PBEsol on r2SCAN+rVV10 geometries predicts that a freestanding (101)-oriented tetragonal ZrO2 (P42/nmc) thin film with a thickness of 3 cation layers (orientation given for a 3.6 × 3.6 × 5.2 Å bulk cell, each surface carrying 4 adsorbed H2O per 45 Å²) (remark: not checked against measurements) has an energy relative to the bulk monoclinic (P21/c) phase and free H2O at 0 K of -84.5 meV per cation and an energy of the crystal that it was cut from relative to the bulk monoclinic (P21/c) phase of 78.7 meV per cation. PBEsol on rescaled r2SCAN geometries gives a freestanding 0.78-nm-thick (111)-oriented thin film of ruthenium aluminide (RuAl) in Pm-3m, no. 221 (9 atomic layers thick, Al-terminated top and bottom, top side covered with 6.5 ordered O adatoms per nm²) (remark: not checked against measurements) an adsorption energy per O atom (against ½ O2, negative if bound, without zero-point energy) of -2.75 eV. DFT-HSE06 predicts that interstitial hydrogen neighboring a silicon antisite on the carbon site in 4H-silicon carbide (4H polytype, charge 0, spin 1/2, on the hexagonal site of C, about Cs symmetry, nucleus: Si with 3 C at 1.87 Å and 1 Si at 2.15 Å, 2.5 Å from the atom with the most spin, mean of 2 alike) (remark: this charge is never the stable one) has a net spin on the atom (in its Voronoi cell) of 0.015 electrons, a net s spin on the atom (in its PAW sphere) of 0.004 electrons and a net p spin on the atom (in its PAW sphere) of 0.007 electrons. r2SCAN+rVV10 predicts that one Cl atom on free-standing monolayer h-BN with a divacancy (where it lands) (remark: bonds of the sheet break open) has a distance from the sheet's mid-plane of 1.20 Å, a Bader charge of Cl of -0.69 e, a magnetic moment in the PAW sphere of Cl of 0.00 μB, a shortest distance from the guest Cl to the sheet's B of 1.87 Å, a largest displacement of an atom of the sheet of 0.72 Å and a net spin moment of 1 μB. harmonic transition-state theory on rev-vdW-DF2 predicts that CH3C(C)CH(ads) → CH3CC(ads) + CH(ads) on Ru(10-11) (remark: this method missed its lab check on barriers) has a log10 of the forward rate constant in s⁻¹ (200 °C) of 7.0, a log10 of the forward rate constant in s⁻¹ (300 °C) of 8.0, a log10 of the forward rate constant in s⁻¹ (400 °C) of 8.8 and a log10 of the backward rate constant in s⁻¹ (300 °C, per site at unit coverages) of 1.6. r2SCAN-D4//PBE0-D3(BJ) gives the gas-phase reaction SiH2(NHtBu)2 + H2O → SiH(NHtBu)2(OH) + H2 (remark: not checked against measurements; the barrier from the reactants' complex may be much higher) an activation enthalpy at 298 K (one step, from separated reactants) of 105.7 kJ/mol. PBE0-D3(BJ) on r2SCAN+rVV10 geometries gives the reaction Si-O + H2O → Si-OH + H-O of one molecule with one Si-O bond in B-doped silica glass with B/Si = 4/15 (simulated as Si30B8O72) (minimum over the sampled bonds of this type) (remark: the same calculation in r2SCAN+rVV10 missed its lab check on reaction energies; the glass is a bond-switching model) a reaction energy (from the free gas and the empty glass, negative if favourable) of -0.75 eV. ωB97M-V//ωB97X-D3(BJ) gives the gas-phase dissociative ionization e⁻ + HfCl3(NHtBu) → HfCl3⁺ + NHtBu + 2 e⁻ (remark: not checked against measurements) a thermochemical threshold energy at 0 K of 12.34 eV. r2SCAN-D4/SMD//B3LYP-D4 predicts that the breaking of the Ge-Si bond in a cluster model of SiGe, Ge(OH)3-SiH3, on reaction with OH⁻ in the aqueous phase (with 3 extra explicit water molecules and 1 M etchant, via an associative route) (remark: this method missed its lab check; the change with temperature is unreliable; ωB97M-V's barriers for Ge and SiGe are far above those from measured etch rates) has a log10 of the Eyring rate per bond in s⁻¹ (80 °C, 1 mol/L of etchant) of -0.1. B2GP-PLYP-D3(BJ)//ωB97X-D3(BJ) predicts that the polar dissociation of an isolated CrOF3 molecule to CrOF2⁺ and F⁻ by electron impact (remark: not checked against measurements; the double hybrid and the other functionals disagree; spin-contaminated) has a thermochemical threshold energy at 0 K of 9.88 eV. rev-vdW-DF2 gives adsorbed Al(CH2CHCH2)I2 on Al/Co-terminated CoAl(110) (remark: an adsorbate has partly split; close to its periodic image, so may depend on the cell's size; some starts fell apart, so it may be short-lived) a shortest bond from adsorbate I to surface Al of 3.02 Å, a longest C-C bond length within the adsorbate of 1.55 Å, a C-H bond length within the adsorbate of 1.16 Å, a Al-C bond length within the adsorbate of 2.02 Å and a Al-I bond length within the adsorbate of 3.08 Å. scalar-relativistic Hartree-Fock gives an isolated pair of neutral Al and Zr atoms (lowest electronic state found, spin-unrestricted) (remark: unlike r2SCAN's) a net number of unpaired spins (2 Å apart) of 5. r2SCAN-D4//ωB97X-D3(BJ) gives the gas-phase electron-impact dissociative ionization Ga(CF3)3 + e⁻ → CF3⁺ + Ga(CF3)2 + 2e⁻ (remark: not checked against measurements) a thermochemical threshold energy at 0 K of 11.82 eV. HSE06 on r2SCAN geometries gives an O atom (bonded to 3 In; 2.35 Å from the defect) at an O vacancy holding two H (charge 0; as two H on metals; the missing O was bonded to 4 In; nearest metals In at 2.2 Å, In at 2.2 Å, In at 2.2 Å, In at 2.3 Å and In at 3.7 Å) in amorphous InGaZnO_x (In/Ga/Zn molar ratio 4/1/1) (remark: such values missed their lab check; a learned potential made the glass; includes a lasting rearrangement of the glass) a quadrupole coupling C_Q of ¹⁷O of 6.47 MHz. r2SCAN+rVV10 gives one Ne atom on free-standing graphene with a 21.8° tilt boundary of pentagons and heptagons a zero-point correction to the energy relative to the free gas (at the transition state for passing through) of 0.108 eV. HSE06 on r2SCAN geometries predicts that an H atom (neighbours Ga at 1.58 Å (which has 3 O), In at 2.13 Å (4 O); nearest O at 2.59 and 2.79 Å) at an O vacancy holding one H (charge 0; as H on metal; the missing O was bonded to 1 In and 2 Ga; nearest metals Ga at 1.7 Å, In at 2.3 Å, Ga at 2.5 Å, Ga at 3.5 Å and Zn at 3.6 Å) in amorphous InGaZnO4 of low density (5.53 g/cm³) (remark: not checked against measurements; a learned potential made the glass; it may ionize in a larger cell; this form is never the stable one in HSE06) has an isotropic ¹H hyperfine coupling of 50.3 MHz, a principal ¹H hyperfine value (smallest in size) of 46.5 MHz, a principal ¹H hyperfine value (middle in size) of 48.0 MHz and a principal ¹H hyperfine value (largest in size) of 56.4 MHz. r2SCAN+rVV10 gives a surface Al atom (bonded to 3 O and Cl; 2.1 Å below the surface's top heavy atom; one of 7 alike) of chlorinated α-Al2O3(0001), with 5.1 terminal Cl and 5.1 bridging OH per nm² a shortest bond length Al-O of 1.74 Å, a longest bond length Al-O of 1.84 Å and a bond length Al-Cl of 2.09 Å. DFT-r2SCAN predicts that a Ga atom (with a share of the trapped electrons; neighbours O at 1.85, 1.93 and 1.99 Å; nearest metal Ga at 2.47 Å; 1.46 Å from the defect) at an O vacancy holding one H (charge -1; as H on metal; the missing O was bonded to 4 Ga; nearest metals Ga at 1.2 Å, Ga at 1.5 Å, Ga at 3.2 Å, Ga at 3.4 Å and Ga at 3.4 Å) in amorphous Ga2O3 (remark: not checked against measurements; a learned potential made the glass; metals trap two of the electrons, and in HSE06 such forms are almost never as stable as charge +1; without the cell's charged background, about 0.2 eV higher per unit of positive charge; with the core hole its sign may differ) has an initial-state Ga 1s binding-energy shift (relative to its element's mean in the defect-free film) of 0.29 eV and an initial-state Ga 1s binding-energy shift (relative to the same atom without the defect) of 0.56 eV. r2SCAN+rVV10 predicts that (2,4-dimethylpentadienyl)(ethylcyclopentadienyl)ruthenium adsorbed on a full inhibitor layer of acetic acid (bound by AcOH + OH* → C2H3O2* + H2O; 3.4 per nm²) on OH-terminated amorphous SiO2 (4.1 OH nm⁻²) (1.45 nm² supercell) (remark: not checked against measurements; crowded by its periodic images; one patch of a glass that a learned potential made; the slab has a lower form) has a molecular adsorption energy (negative if bound) of -0.74 eV. scalar-relativistic r2SCAN predicts that an isolated pair of neutral F and La atoms (lowest electronic state found, relative to the separate atoms) (remark: not checked against measurements) has an interaction energy (0.2 Å apart) of 9012.3 eV, an interaction energy (0.25 Å apart) of 5535.0 eV, an interaction energy (0.3 Å apart) of 3660.4 eV, an interaction energy (0.4 Å apart) of 1798.4 eV, an interaction energy (0.45 Å apart) of 1292.7 eV and an interaction energy (0.5 Å apart) of 948.7 eV. rev-vdW-DF2 gives *CNH2 → *CNH + *H on NiSi2(111) (Si-terminated) (remark: this method missed its lab check) an activation barrier from the adsorbed reactant of 0.83 eV. DFT-r2SCAN gives the coincidence interface of W(110) with Al-terminated α-Al2O3(0001) (coincidence-site match of 11:4 surface cells, θ = 7.1°, Al2O3 strain 3%, -3.4%) (remark: this method missed its lab check; an idealized interface; the partner is strained, as a thick film wouldn't be) a work of adhesion of 1.47 J/m² and a work of separation (each face keeping its interfacial atoms) of 2.32 J/m². HSE06-D3(BJ)//r2SCAN+rVV10 predicts that the reaction SnH2* → SnH* + H* (decomposition of an adsorbed fragment; the group's H moves to a surface Si atom that is two bonds from its site) bridging the two atoms of one dimer (Si and Si) on otherwise adsorbate-free Si(001)-(2×1) (2.36 nm² surface cell) (remark: not checked against measurements; the path was followed in a higher electronic state) has a reaction energy of -0.57 eV. HSE06 on r2SCAN geometries predicts that a Ga atom (bonded to 4 O at 1.82 to 1.90 Å) (the higher in coupling of 2 such) in amorphous In-Ga-Zn oxide (In:Ga:Zn = 1:3:2) (defect-free, quenched sample 1) (remark: such values missed their lab check; a learned potential made the glass) has a quadrupole coupling C_Q of ⁷¹Ga of 27.7 MHz.